Simulation summary

At the r²SCAN+rVV10 level, N2H4 adsorbate on clean α-quartz SiO2(0001), siloxane-terminated (molecular adsorption, coverage 0.70 nm⁻²) shows an energy cost of deforming the surface to its adsorbed geometry of 0.94 eV, a molecular deformation energy on adsorption of 0.13 eV, an interaction energy between the distorted adsorbate and distorted surface of -1.47 eV, an E_c^nl contribution to E_ads of -0.19 eV, a ΔZPE of adsorption of 0.11 eV and a highest adsorbate harmonic frequency of 3527 cm⁻¹.